DFT results

Compound  Space group  Functional  Remark  Result
La3Rh2PtSn3  P-62m  SevenNet-0 (machine-learned potential)  -  second-order elastic constant C44 26.88 GPa; νH 0.402; speed of sound (longitudinal, polycrystalline) 3.632 km s⁻¹; aggregate shear-wave velocity VS 1.470 km s⁻¹; θD from elastic constants 172.7 K
trigonal Co3Ag2  #156  EAM (force field)  -  second-order elastic constant C44 42.85 GPa; νH 0.349
tetragonal Nb8Au  #139  PET-MAD-S 1.6 (machine-learned potential)  -  second-order elastic constant C44 37.53 GPa; νH 0.378; speed of sound (longitudinal, polycrystalline) 4.465 km s⁻¹; aggregate shear-wave velocity VS 1.978 km s⁻¹; θD from elastic constants 253.1 K
tetragonal ScRhPtSn  #119  PET-MAD-S 1.6 (machine-learned potential)  -  second-order elastic constant C44 65.83 GPa; νH 0.358; speed of sound (longitudinal, polycrystalline) 4.262 km s⁻¹; aggregate shear-wave velocity VS 2.007 km s⁻¹; θD from elastic constants 261.8 K
hexagonal Zr6Sn2Ge  #189  SevenNet-0 (machine-learned potential)  -  second-order elastic constant C44 21.30 GPa; highest Γ-point phonon frequency of the simulation cell 229.1 cm⁻¹; νH 0.409; speed of sound (longitudinal, polycrystalline) 4.267 km s⁻¹; aggregate shear-wave velocity VS 1.675 km s⁻¹; θD from elastic constants 200.4 K
Rb3K2CuAs2  R-3m  r2SCAN  -  second-order elastic constant C44 4.73 GPa; νH 0.295; speed of sound (longitudinal, polycrystalline) 2.992 km s⁻¹; aggregate shear-wave velocity VS 1.612 km s⁻¹; θD from elastic constants 167.5 K
CuSiP2  I-42d  PET-OMAD-S (machine-learned potential)  -  second-order elastic constant C44 22.05 GPa; νH 0.422
tetragonal CaLa4N4  #87  PET-OMat-S (machine-learned potential)  -  second-order elastic constant C44 50.45 GPa; νH 0.262; speed of sound (longitudinal, polycrystalline) 4.687 km s⁻¹; aggregate shear-wave velocity VS 2.664 km s⁻¹; θD from elastic constants 322.3 K
hexagonal Ca3InO  #194  MACE-MPA-0 (machine-learned potential)  -  second-order elastic constant C44 3.95 GPa; νH 0.347
hexagonal KSrBi  #194  PBEsol  -  second-order elastic constant C44 17.98 GPa; νH 0.234; speed of sound (longitudinal, polycrystalline) 2.940 km s⁻¹; aggregate shear-wave velocity VS 1.733 km s⁻¹; θD from elastic constants 173.2 K
rhombohedral Mg4RhAu2Ag  #166  PET-MAD-S 1.6 (machine-learned potential)  -  second-order elastic constant C44 26.79 GPa; νH 0.351; speed of sound (longitudinal, polycrystalline) 3.802 km s⁻¹; aggregate shear-wave velocity VS 1.823 km s⁻¹; θD from elastic constants 239.1 K
trigonal Ba5Sr2Au2  #164  PBEsol  -  second-order elastic constant C44 5.74 GPa; νH 0.315; speed of sound (longitudinal, polycrystalline) 2.027 km s⁻¹; aggregate shear-wave velocity VS 1.052 km s⁻¹; θD from elastic constants 96.00 K
tetragonal ordered Mg0.2Cd0.4Hg0.4Se  #119  PBEsol  -  second-order elastic constant C44 21.99 GPa; νH 0.368; speed of sound (longitudinal, polycrystalline) 3.379 km s⁻¹; aggregate shear-wave velocity VS 1.545 km s⁻¹; θD from elastic constants 170.5 K
Cs2Ca2PSb  P4mm  r2SCAN  -  second-order elastic constant C44 6.11 GPa; νH 0.272; speed of sound (longitudinal, polycrystalline) 3.125 km s⁻¹; aggregate shear-wave velocity VS 1.748 km s⁻¹; θD from elastic constants 170.3 K
trigonal SrPt2CuSi2  #164  MACE-MPA-0 (machine-learned potential)  -  second-order elastic constant C44 24.26 GPa; νH 0.391; speed of sound (longitudinal, polycrystalline) 3.824 km s⁻¹; aggregate shear-wave velocity VS 1.617 km s⁻¹; θD from elastic constants 205.8 K
tetragonal NiAu8  #139  EAM (force field)  -  second-order elastic constant C44 48.66 GPa; νH 0.410; speed of sound (longitudinal, polycrystalline) 3.389 km s⁻¹; aggregate shear-wave velocity VS 1.326 km s⁻¹; θD from elastic constants 176.2 K
Cd4AsSe2I  I-4  PET-OMat-S (machine-learned potential)  -  second-order elastic constant C44 16.58 GPa; νH 0.343; speed of sound (longitudinal, polycrystalline) 3.213 km s⁻¹; aggregate shear-wave velocity VS 1.572 km s⁻¹; θD from elastic constants 164.9 K
tetragonal Sc3Co2Pd  #123  SevenNet-0 (machine-learned potential)  -  second-order elastic constant C44 28.91 GPa; νH 0.409; speed of sound (longitudinal, polycrystalline) 5.202 km s⁻¹; aggregate shear-wave velocity VS 2.038 km s⁻¹; θD from elastic constants 271.5 K
Mg2NiSi  P63/mmc  PET-OMat-S (machine-learned potential)  -  second-order elastic constant C44 67.06 GPa; νH 0.171; speed of sound (longitudinal, polycrystalline) 6.897 km s⁻¹; aggregate shear-wave velocity VS 4.346 km s⁻¹; θD from elastic constants 566.8 K
rhombohedral Mg4IrRh3  #166  SevenNet-l3i5 (machine-learned potential)  -  second-order elastic constant C44 35.45 GPa; νH 0.367; speed of sound (longitudinal, polycrystalline) 4.766 km s⁻¹; aggregate shear-wave velocity VS 2.182 km s⁻¹; θD from elastic constants 295.1 K
tetragonal Mg2HfZn3  #123  PET-OMAD-S (machine-learned potential)  -  second-order elastic constant C44 65.35 GPa; νH 0.262; speed of sound (longitudinal, polycrystalline) 4.223 km s⁻¹; aggregate shear-wave velocity VS 2.398 km s⁻¹; θD from elastic constants 308.4 K
tetragonal V3Ag2  #139  MACE-MPA-0 (machine-learned potential)  doubtful: it relaxed to a cell whose proportions differ from the given one's by over 8%  second-order elastic constant C44 47.14 GPa; νH 0.376; speed of sound (longitudinal, polycrystalline) 4.312 km s⁻¹; aggregate shear-wave velocity VS 1.925 km s⁻¹; θD from elastic constants 260.0 K
KHBr2  I4/mcm  r2SCAN  -  second-order elastic constant C44 5.74 GPa; νH 0.264; speed of sound (longitudinal, polycrystalline) 2.857 km s⁻¹; aggregate shear-wave velocity VS 1.619 km s⁻¹; θD from elastic constants 177.2 K
Sc2PdCu  P4/mmm  PET-OMAD-S (machine-learned potential)  -  second-order elastic constant C44 52.42 GPa; νH 0.320; speed of sound (longitudinal, polycrystalline) 4.951 km s⁻¹; aggregate shear-wave velocity VS 2.549 km s⁻¹; θD from elastic constants 330.8 K
In2Ga2STe3  R3m  SevenNet-l3i5 (machine-learned potential)  -  second-order elastic constant C44 23.42 GPa; νH 0.306; speed of sound (longitudinal, polycrystalline) 3.331 km s⁻¹; aggregate shear-wave velocity VS 1.760 km s⁻¹; θD from elastic constants 195.8 K
NbVMn2  P4/mmm  SevenNet-0 (machine-learned potential)  -  second-order elastic constant C44 3.44 GPa; νH 0.455; speed of sound (longitudinal, polycrystalline) 5.427 km s⁻¹; aggregate shear-wave velocity VS 1.556 km s⁻¹; θD from elastic constants 225.1 K
tetragonal Ni8Te  #139  SevenNet-0 (machine-learned potential)  -  second-order elastic constant C44 69.50 GPa; νH 0.372; speed of sound (longitudinal, polycrystalline) 5.271 km s⁻¹; aggregate shear-wave velocity VS 2.382 km s⁻¹; θD from elastic constants 352.4 K
trigonal ScCuS2  #156  MACE-MPA-0 (machine-learned potential)  -  second-order elastic constant C44 28.85 GPa; νH 0.313; speed of sound (longitudinal, polycrystalline) 5.846 km s⁻¹; aggregate shear-wave velocity VS 3.052 km s⁻¹; θD from elastic constants 385.3 K
Au2Ag3  R-3m  EAM (force field)  -  second-order elastic constant C44 27.31 GPa; νH 0.376; speed of sound (longitudinal, polycrystalline) 3.428 km s⁻¹; aggregate shear-wave velocity VS 1.529 km s⁻¹; θD from elastic constants 200.4 K
hexagonal ordered Hf0.75Zr0.25N  #194  SevenNet-0 (machine-learned potential)  -  second-order elastic constant C44 117.8 GPa; νH 0.336
LaScAl2  P4/mmm  PET-OMat-S (machine-learned potential)  -  second-order elastic constant C44 61.33 GPa; νH 0.282
tetragonal ZrTiSn  #139  PET-OMat-S (machine-learned potential)  -  second-order elastic constant C44 58.76 GPa; νH 0.293